| Formula | Symmetry | Case | Method | Remark | Result | experiment |
|---|---|---|---|---|---|---|
| CaLaAuCu | F-43m | Eu substituting for Ca, 1 in 8 | PBEsol | - | lattice parameter a 7.206 Å; average bond length at the dopant site (8 nearest neighbors) 3.131 Å; volume change per atom 0.398 % | - |
| RhKCs<sub>2</sub>Cl<sub>6</sub> | Fm-3m | Tl-on-K substitution, 1 in every 4 substituted | r2SCAN | - | lattice parameter a 10.66 Å; average bond length at the dopant site (6 nearest neighbors) 2.975 Å; volume change per atom 0.392 % | - |
| LaCuO3 | R-3c | - | PBEsol | - | lattice parameter a 5.468 Å; lattice parameter c 13.06 Å | a = 5.499, c = 13.217 Å (trigonal) |
| CoTa<sub>4</sub>P | I422 | C-on-P substitution, 1 in every 4 substituted | r2SCAN | - | lattice parameter a 6.053 Å; lattice parameter c 4.934 Å; average bond length at the dopant site (10 nearest neighbors) 2.502 Å; volume change per atom -1.820 % | - |
| MoNb<sub>2</sub>TaC<sub>2</sub> | P3m1 | - | r2SCAN | - | lattice parameter a 3.112 Å; lattice parameter c 9.738 Å | - |
| RuLi<sub>2</sub>Br<sub>6</sub> | P-31m | - | r2SCAN+D3(BJ) | - | lattice parameter a 6.497 Å; lattice parameter c 6.129 Å; volumetric mass density 4.406 g/cm3; avg. NN distance r<sub>NN</sub> 2.533 Å; mean spacing of neighbouring layers 6.129 Å | - |
| H<sub>4</sub>CdCN<sub>2</sub>OCl<sub>2</sub> | P-1 | Te-on-Cl substitution (2-fold site), 1 in every 8 substituted | r2SCAN+D3(BJ) | - | lattice parameter a 3.844 Å; cell length b 7.890 Å; lattice parameter c 9.734 Å; mean dopant–nearest-neighbour distance 2.557 Å; volume change per atom 1.801 % | - |
| IrUSi | Pnma | - | PBEsol | - | lattice parameter a 6.606 Å; cell length b 4.226 Å; lattice parameter c 7.446 Å | - |
| V3Ag2 | I4/mmm | Fe substituting for V (8-fold site), 1 in 15 | r2SCAN | - | lattice parameter a 2.989 Å; lattice parameter c 16.51 Å; average bond length at the dopant site (8 nearest neighbors) 2.459 Å; volume change per atom -0.970 % | - |
| In<sub>8</sub>Te<sub>4</sub>Se<sub>3</sub>S | Pm | - | r2SCAN+D3(BJ) | - | lattice parameter a 7.187 Å; cell length b 4.159 Å; lattice parameter c 17.35 Å | - |
| ZnHg<sub>6</sub>Se<sub>3</sub>Te<sub>4</sub> | Cm | - | PBEsol | - | lattice parameter a 7.695 Å; cell length b 4.443 Å; lattice parameter c 25.59 Å | - |
| Al<sub>4</sub>RhIr<sub>2</sub>Ca | R-3m | Ru-on-Ir substitution, 12.5% Ru-doped | r2SCAN | - | lattice parameter a 4.200 Å; lattice parameter c 26.28 Å; average bond length at the dopant site (10 nearest neighbors) 2.692 Å; volume change per atom 0.065 % | - |
| ScVCr2O6 | R3 | Ni substituting for Cr (site 1 of 2), 1 in 8 | r2SCAN | - | lattice parameter a 5.070 Å; lattice parameter c 13.75 Å; average bond length at the dopant site (6 nearest neighbors) 2.057 Å; volume change per atom 0.014 % | - |
| Ga3Al2BAs6 | C2 | - | r2SCAN | - | lattice parameter a 5.521 Å; cell length b 16.59 Å; lattice parameter c 5.527 Å; lattice angle β of the conventional cell 90.04 ° | - |
| Au<sub>5</sub>Pt<sub>5</sub>Ba<sub>2</sub> | Pmmm | Hg-on-Au substitution (next to 2 Au and 4 Pt), 20% Hg-doped | r2SCAN | doubtful: the k-mesh, or the interpolation on it, may be too coarse | lattice parameter a 4.465 Å; cell length b 5.692 Å; lattice parameter c 9.880 Å | - |
| Ir<sub>2</sub>Zr<sub>2</sub>La | I4/mmm | - | r2SCAN | - | lattice parameter a 4.564 Å; lattice parameter c 10.96 Å | - |
| CoCr<sub>3</sub>NbTa | P2/m | - | PBEsol | - | lattice parameter a 4.902 Å; cell length b 4.725 Å; lattice parameter c 6.808 Å; volumetric mass density 10.31 g/cm3; avg. NN distance r<sub>NN</sub> 2.511 Å; average distance from Co to its 6 nearest neighbors 2.451 Å | - |
| Bi<sub>3</sub>Te<sub>4</sub> | C2/m | - | r2SCAN+D3(BJ) | doubtful: the k-mesh, or the interpolation on it, may be too coarse | lattice parameter a 7.820 Å; cell length b 4.632 Å; lattice parameter c 13.60 Å | - |
| PdLiH | P4/mmm | - | r2SCAN | - | lattice parameter a 2.777 Å; lattice parameter c 3.924 Å | - |
| Cu3AsS4 | I-42m | Se substituting for As, 1 in 4 | r2SCAN | - | lattice parameter a 5.278 Å; lattice parameter c 10.53 Å; average bond length at the dopant site (4 nearest neighbors) 2.415 Å; volume change per atom 1.146 % | - |
| Rh8Ni | I4/mmm | - | r2SCAN | - | lattice parameter a 8.001 Å; lattice parameter c 3.772 Å; volumetric mass density 12.13 g/cm3; avg. NN distance r<sub>NN</sub> 2.657 Å; minimum interatomic distance 2.652 Å | - |
| ZnCd<sub>3</sub>S<sub>2</sub>Se<sub>2</sub> | P3m1 | I-on-Se substitution (next to 4 Cd), 1 in every 8 substituted | r2SCAN | - | lattice parameter a 4.179 Å; lattice parameter c 13.95 Å; average bond length at the dopant site (4 nearest neighbors) 2.980 Å; volume change per atom 2.938 % | - |
| TaNb<sub>2</sub>TiC<sub>4</sub> | P4/mmm | W-on-Ti substitution, 25% W-doped | r2SCAN | - | lattice parameter a 4.443 Å; lattice parameter c 4.444 Å; average bond length at the dopant site (6 nearest neighbors) 2.237 Å; volume change per atom 0.064 % | - |
| Ca3Co4Ga2 | C2/m | - | r2SCAN | - | lattice parameter a 10.46 Å; cell length b 4.180 Å; lattice parameter c 8.141 Å; volumetric mass density 4.841 g/cm3; avg. NN distance r<sub>NN</sub> 2.579 Å; lattice angle β of the conventional cell 107.2 ° | - |